DFT results

Compound & Space group & Case & Functional & Remark & Result \\
\hline
niobium (Nb) & - & +1% (001) biaxial strain & SevenNet-l3i5 (machine-learned potential) & - & energy relative to the unstrained cell 2.038 meV/atom; mean in-plane stress, positive in tension 1.765 GPa \\
zinc silicon nitride (ZnSiN$_{2}$) & P3m1, no. 156 & +1.6% uniaxial deformation along [1$\bar{1}$00] & PET-OMAD-S (machine-learned potential) & - & energy relative to the unstrained cell 2.118 meV/atom; uniaxial stress, positive in tension 4.110 GPa \\
tungsten rhenium oxide (W$_{2}$ReO$_{9}$) & Cmmm, no. 65 & -0.75% uniaxial deformation along [100] & PET-OMAD-S (machine-learned potential) & - & energy relative to the unstrained cell 0.531 meV/atom; uniaxial stress, positive in tension -1.651 GPa \\
Zn$_{3}$S$_{2}$Se & Cm, no. 8 & -0.8% uniaxial deformation along [100] & PET-MAD-S 1.6 (machine-learned potential) & - & energy relative to the unstrained cell 0.380 meV/atom; uniaxial stress, positive in tension -0.711 GPa \\
LiF & Fm-3m & +1% uniaxial strain along [001] & r2SCAN meta-GGA & - & energy relative to the unstrained cell 0.017 meV/atom; uniaxial stress, positive in tension 1.152 GPa \\
Hf2WTaO8 & Cmmm & -2% biaxial strain in the (001) plane & SevenNet-l3i5 (machine-learned potential) & - & energy relative to the unstrained cell 10.93 meV/atom; mean in-plane stress, positive in tension -7.025 GPa \\
PbSiGe$_{2}$ & P3m1, no. 156 & +1.5% (0001) biaxial strain & DFT-LDA & doubtful: it includes the strain energy of another functional's geometry & energy relative to the unstrained cell 15.75 meV/atom \\
iridium platinum silicide (IrPtSi$_{2}$) & Pmn2$_{1}$, no. 31 & ε = +1% along [100], all other strain components zero & PET-OMAD-S (machine-learned potential) & - & energy relative to the unstrained cell 1.146 meV/atom; uniaxial stress, positive in tension 2.530 GPa \\
InGa3N4 & P-4m2 & -1.2% biaxial strain in the (001) plane & GFN1-xTB (tight binding) & - & energy relative to the unstrained cell 1.579 meV/atom; mean in-plane stress, positive in tension -1.591 GPa \\
BaCoOSe & Cmcm, no. 63 & +1.2% (001) biaxial strain & PET-OMat-S (machine-learned potential) & - & energy relative to the unstrained cell 2.177 meV/atom; mean in-plane stress, positive in tension 1.324 GPa \\
tin magnesium oxide (Sn$_{5}$MgO$_{6}$) & P4mm, no. 99 & ε$_{biax}$ = +2.25% in the (001) plane, all other strains zero & PET-OMAD-S+D3(BJ) (machine-learned potential) & - & energy relative to the unstrained cell 9.707 meV/atom; mean in-plane stress, positive in tension 4.055 GPa \\
Hf$_{2}$TiSe$_{4}$Te$_{2}$ & P3m1, no. 156 & +2.4% (0001) biaxial strain & rev-vdW-DF2 & - & energy relative to the unstrained cell 9.939 meV/atom; mean in-plane stress, positive in tension 2.553 GPa \\
Zn$_{4}$GeSiO$_{8}$ & I$\bar{4}$, no. 82 & -0.75% uniaxial deformation along [001] & DFT (PBEsol) & - & energy relative to the unstrained cell 0.203 meV/atom; uniaxial stress, positive in tension -0.533 GPa \\
tungsten molybdenum sulfide (W$_{2}$MoS$_{6}$) & P3m1, no. 156 & -3% (0001) biaxial strain & DFT-LDA & - & energy relative to the unstrained cell 32.00 meV/atom; mean in-plane stress, positive in tension -10.26 GPa \\
SrSi$_{6}$N$_{8}$ & Imm2, no. 44 & -3% uniaxial deformation along [001] & DFT (PBEsol) & - & energy relative to the unstrained cell 10.97 meV/atom; uniaxial stress, positive in tension -9.717 GPa \\
Co$_{2}$Pt$_{2}$PdNi intermetallic & C2/m, no. 12 & +1% (001) biaxial strain & MACE-MPA-0 (machine-learned potential) & - & energy relative to the unstrained cell 2.711 meV/atom; mean in-plane stress, positive in tension 3.151 GPa \\
YLuSi$_{2}$O$_{7}$ & C2, no. 5 & +0.8% (001) biaxial strain & DFT (PBE) & - & energy relative to the unstrained cell 0.957 meV/atom; mean in-plane stress, positive in tension 1.624 GPa \\
barium manganese antimonide (BaMnSb$_{2}$) & I4/mmm, no. 139 & +0.75% uniaxial deformation along [110] & SevenNet-0 (machine-learned potential) & - & energy relative to the unstrained cell 0.231 meV/atom; uniaxial stress, positive in tension 0.307 GPa \\
Cd$_{3}$SeTe$_{2}$ & C222, no. 21 & -1.5% (100) biaxial strain & MACE-MPA-0 (machine-learned potential) & - & energy relative to the unstrained cell 2.954 meV/atom; mean in-plane stress, positive in tension -1.034 GPa \\
HfZrO4 & P-4m2 & +3% biaxial strain in the (100) plane, other dimensions held & r2SCAN meta-GGA & - & energy relative to the unstrained cell 22.85 meV/atom; mean in-plane stress, positive in tension 9.859 GPa \\
ruthenium cobalt nickel silicide (RuCo$_{2}$NiSi$_{8}$) & C2/m, no. 12 & +2% (100) biaxial strain & GFN1-xTB (tight binding) & - & energy relative to the unstrained cell 5.957 meV/atom; mean in-plane stress, positive in tension 3.130 GPa \\
wurtzite AlN & P63mc & +1.6% uniaxial strain along [0001] & PET-OMat-S (machine-learned potential) & - & energy relative to the unstrained cell 2.779 meV/atom; uniaxial stress, positive in tension 5.333 GPa \\
LuNaSSe & I4$_{1}$md, no. 109 & +1.5% uniaxial deformation along [110] & PET-MAD-S 1.6 (machine-learned potential) & - & energy relative to the unstrained cell 1.515 meV/atom; uniaxial stress, positive in tension 1.420 GPa \\
NbWO4 & Cmmm & -0.8% biaxial strain in the (001) plane & DFT (PBE) & - & energy relative to the unstrained cell 2.469 meV/atom; mean in-plane stress, positive in tension -4.059 GPa \\
Y$_{2}$CoGa$_{8}$ intermetallic & P4/mmm, no. 123 & +0.8% (110) biaxial strain & MACE-MPA-0 (machine-learned potential) & - & energy relative to the unstrained cell 1.109 meV/atom; mean in-plane stress, positive in tension 1.198 GPa \\
Ti2NbVO8 & Immm & -1.6% biaxial strain in the (010) plane & PET-OMat-S (machine-learned potential) & - & energy relative to the unstrained cell 9.692 meV/atom; mean in-plane stress, positive in tension -9.092 GPa \\
chalcopyrite ZnGeAs2 & I-42d & +1% uniaxial strain along [001] & DFT-LDA & - & energy relative to the unstrained cell 0.530 meV/atom; uniaxial stress, positive in tension 0.773 GPa \\
Hf$_{7}$V intermetallic & P$\bar{6}$m2, no. 187 & +2% (0001) biaxial strain & PET-OMAD-S (machine-learned potential) & - & energy relative to the unstrained cell 8.024 meV/atom; mean in-plane stress, positive in tension 3.194 GPa \\
hafnium titanium vanadium oxide (Hf$_{2}$TiVO$_{8}$) & P2, no. 3 & -2.4% uniaxial deformation along [010] & MACE-MPA-0 (machine-learned potential) & - & energy relative to the unstrained cell 3.500 meV/atom; uniaxial stress, positive in tension -3.521 GPa \\
TiTaSiGe & Pmm2, no. 25 & -0.8% (010) biaxial strain & PET-OMAD-S (machine-learned potential) & - & energy relative to the unstrained cell 0.762 meV/atom; mean in-plane stress, positive in tension -1.036 GPa \\
lithium disilicate (Li$_{2}$Si$_{2}$O$_{5}$) & Ccc2, no. 37 & +1% (001) biaxial strain & PET-MAD-S 1.6 (machine-learned potential) & - & energy relative to the unstrained cell 1.252 meV/atom; mean in-plane stress, positive in tension 1.795 GPa \\
GaTe & - & sheet, +3% biaxial strain in its plane & r2SCAN meta-GGA & - & energy relative to the unstrained cell 15.18 meV/atom; mean in-plane stress, positive in tension 2.142 N/m \\